a free-standing (-111) film of 5 cation layers cut from monoclinic (P21/c) Hf0.5Zr0.5O2, Hf and Zr in alternate planes, with 1 × (O replaced by 2 Cl) on each face per 44 Å² cell; r2SCAN+rVV10 (remark: not checked against measurements); surface energy (mean of both faces, relative to the crystal and free HCl and H2O at 0 K): 0.6 J/m2; energy relative to the bulk monoclinic (P21/c) phase and free HCl and H2O at 0 K: 168.6 meV per cation; energy change from the bare film (per O replaced by 2 Cl, taking up HCl and giving off H2O, negative if favorable): -2.235 eV; magnitude of the difference between its faces' vacuum levels: 0.03 eV; change in ionisation energy from the bare film (from the bulk band edge, mean of both faces): 0.84 eV
a free-standing (100) film of 5 cation layers cut from cubic (Fm-3m) HfO2, bare, held to its symmetry; one-shot HSE06 on r2SCAN+rVV10 orbitals and geometries (remark: not checked against measurements; keeps its phase only while its symmetry is held); surface energy (mean of both faces): 1.8 J/m2; energy relative to the bulk monoclinic (P21/c) phase: 799.4 meV per cation
a free-standing (101) film of 5 cation layers cut from tetragonal (P42/nmc) ZrO2, indexed on a 3.6 × 3.6 × 5.2 Å cell, with 3 H2O taken up on each face per 45 Å² cell; one-shot HSE06 on r2SCAN+rVV10 orbitals and geometries (remark: the same calculation in r2SCAN+rVV10 missed its lab check); surface energy (mean of both faces, relative to the crystal and free H2O at 0 K): 0.0 J/m2; energy change from the bare film (per H2O taken up, negative if favorable): -1.072 eV